Q: What does HSE12 give for a (110) slab of Nb4Mo3Cr [P4/mmm] (11.2 Å thick)?
A: The near-Fermi-level density of states (DOS, window half-width ≈ 0.2 eV) is 0.611 states/eV per atom.

Q: What does mBEEF give for a (110) slab of TiTaMo2 [P4mm] (6.7 Å thick)?
A: The near-Fermi-level density of states (DOS, window half-width ≈ 0.2 eV) is 1.263 states/eV per atom.

Q: What does r2SCAN+rVV10 give for the (001) surface of Ru3Rh2CoAl6 [Immm] (18.8 Å film)?
A: The near-Fermi-level density of states (DOS, window half-width ≈ 0.2 eV) is 0.335 states/eV per atom.

Task: estimate the PBEsol result for a (110) slab of Mn4CoAl5 [P4/mmm] (7.8 Å thick).
Answer: near-Fermi-level density of states (DOS, window half-width ≈ 0.2 eV) 0.715 states/eV per atom and largest atomic spin magnetic moment 2.863 μB

Task: estimate the HSEsol result for the (001) surface of Ni2AuGa [Pmma] (12.3 Å film).
Answer: near-Fermi-level density of states (DOS, window half-width ≈ 0.2 eV) 0.360 states/eV per atom

Q: What does r2SCAN give for the (110) surface of Ca2Au3Al4Si2 [Cmmm] (12.2 Å film) (remark: doubtful)?
A: The near-Fermi-level density of states (DOS, window half-width ≈ 0.2 eV) is 0.360 states/eV per atom.

Task: estimate the r2SCAN+SOC result for a sheet of GeBiGaTe4 [C2/m] (1 layer).
Answer: near-Fermi-level density of states (DOS, window half-width ≈ 0.2 eV) 0.319 states/eV per atom

Q: What does vdW-DF give for a (010) slab of Hf3Ni2Zn9 [Immm] (9.1 Å thick)?
A: The near-Fermi-level density of states (DOS, window half-width ≈ 0.2 eV) is 0.622 states/eV per atom.

Q: What does LDA give for a (10-10) slab of AlTiSiN [P63mc] (12.3 Å thick) (remark: doubtful: the cells may differ in a second way, such as a distortion that only some of them made, so their differences needn't come from the stated change)?
A: The near-Fermi-level density of states (DOS, window half-width ≈ 0.2 eV) is 0.549 states/eV per atom.

Task: estimate the PBEsol+SOC result for Co3Ni [Pmmn].
Answer: near-Fermi-level density of states (DOS, window half-width ≈ 0.2 eV) 0.719 states/eV per atom, largest atomic spin magnetic moment 1.625 μB and largest magnitude of the atomic orbital moment μL 0.069 μB

Task: estimate the PBEsol result for NdRhSi3 [I4mm].
Answer: near-Fermi-level density of states (DOS, window half-width ≈ 0.2 eV) 1.092 states/eV per atom, spin polarization near EF 72.18 % and largest atomic spin magnetic moment 3.167 μB

Task: estimate the r2SCAN result for a (010) slab of Ti2Ta4Nb [P-1] (18.3 Å thick).
Answer: near-Fermi-level density of states (DOS, window half-width ≈ 0.2 eV) 1.335 states/eV per atom

Q: What does PBEsol give for BaNi2Ga2 [I4/mmm]?
A: The near-Fermi-level density of states (DOS, window half-width ≈ 0.2 eV) is 0.640 states/eV per atom, the VRH shear modulus G is 18.94 GPa, the Hill-averaged Young's modulus is 51.87 GPa, the elastic stiffness c11 is 98.37 GPa, the elastic stiffness c12 is 47.41 GPa and the elastic stiffness c13 is 55.08 GPa.

Q: What does r2SCAN give for RuGeSi [P4/nmm]?
A: The near-Fermi-level density of states (DOS, window half-width ≈ 0.2 eV) is 0.269 states/eV per atom.

Task: estimate the PBEsol result for Sc6RuGe2 [P-62m].
Answer: near-Fermi-level density of states (DOS, window half-width ≈ 0.2 eV) 0.828 states/eV per atom, VRH shear modulus G 48.86 GPa, Hill-averaged Young's modulus 124.0 GPa, elastic stiffness c11 149.4 GPa, elastic stiffness c12 57.44 GPa and elastic stiffness c13 66.30 GPa

Q: What does HISS give for a (100) slab of Nb2Ti3C5 [C2/m] (13.3 Å thick)?
A: The near-Fermi-level density of states (DOS, window half-width ≈ 0.2 eV) is 0.206 states/eV per atom.

Task: estimate the r2SCAN result for HoAu2 [I4/mmm] (remark: doubtful).
Answer: near-Fermi-level density of states (DOS, window half-width ≈ 0.2 eV) 1.056 states/eV per atom, mean Fermi speed 2.738 10⁵ m/s and spin polarization near EF -68.39 %

Q: What does LDA give for a (11-20) slab of Ba2Pd6SiAs [R-3m] (10.0 Å thick)?
A: The near-Fermi-level density of states (DOS, window half-width ≈ 0.2 eV) is 0.295 states/eV per atom.

Q: What does HSE06 give for the (110) surface of Au3Sn2Sb2 [C2/m] (12.1 Å film)?
A: The near-Fermi-level density of states (DOS, window half-width ≈ 0.2 eV) is 0.364 states/eV per atom.

Task: estimate the PBEsol result for a (100) film of Ta4Rh5 (about 8 Å thick ({110} on the underlying cubic axes), with Co for the outermost Rh).
Answer: near-Fermi-level density of states (DOS, window half-width ≈ 0.2 eV) 0.937 states/eV per atom and spin polarization near EF 0.39 %

Q: What does PBEsol give for a (110) slab of Heusler Rh2CuSn [Fm-3m] (6.5 Å thick)?
A: The near-Fermi-level density of states (DOS, window half-width ≈ 0.2 eV) is 0.891 states/eV per atom.

Task: estimate the r2SCAN result for CsBiN [C2/m].
Answer: near-Fermi-level density of states (DOS, window half-width ≈ 0.2 eV) 0.556 states/eV per atom

Task: estimate the r2SCAN+SOC result for a (100) slab of WRhPt [Imm2] (4.1 Å thick).
Answer: near-Fermi-level density of states (DOS, window half-width ≈ 0.2 eV) 0.889 states/eV per atom

Q: What does r2SCAN+rVV10 give for a (100) slab of TiCoGe2 [P4/nmm] (5.5 Å thick)?
A: The near-Fermi-level density of states (DOS, window half-width ≈ 0.2 eV) is 0.743 states/eV per atom.

Task: estimate the PBEsol result for the (001) surface of Nb2V2C3 [C2/m] (5.0 Å film).
Answer: near-Fermi-level density of states (DOS, window half-width ≈ 0.2 eV) 0.755 states/eV per atom

Q: What does optB88-vdW give for a (0001) slab of AuAl [P63/mcm] (4.8 Å thick) (remark: doubtful)?
A: The near-Fermi-level density of states (DOS, window half-width ≈ 0.2 eV) is 0.367 states/eV per atom.

Q: What does HSE06 give for a (010) slab of HfZrGe2 [Pmc21] (10.7 Å thick)?
A: The near-Fermi-level density of states (DOS, window half-width ≈ 0.2 eV) is 0.510 states/eV per atom.

Task: estimate the SG4 result for the (11-20) surface of Nb4NiInC2 [P-6m2] (4.7 Å film) (remark: doubtful).
Answer: near-Fermi-level density of states (DOS, window half-width ≈ 0.2 eV) 0.622 states/eV per atom

Task: estimate the HSE06 result for the (100) surface of Ca2AlF8 [C2/m] (4.4 Å film) (remark: doubtful: the average over energy may be far from the value at the Fermi level itself, and can even change the other way).
Answer: near-Fermi-level density of states (DOS, window half-width ≈ 0.2 eV) 0.408 states/eV per atom

Q: What does HSE06 give for a (110) slab of HfNbIn [I4mm] (12.5 Å thick)?
A: The near-Fermi-level density of states (DOS, window half-width ≈ 0.2 eV) is 0.961 states/eV per atom.

Task: estimate the vdW-DF-C09 result for La3CoAl3Sn2 [P-62m].
Answer: near-Fermi-level density of states (DOS, window half-width ≈ 0.2 eV) 0.532 states/eV per atom

Task: estimate the r2SCAN result for a (100) slab of PdGa3 [Cmcm] (5.1 Å thick) (remark: doubtful).
Answer: near-Fermi-level density of states (DOS, window half-width ≈ 0.2 eV) 0.390 states/eV per atom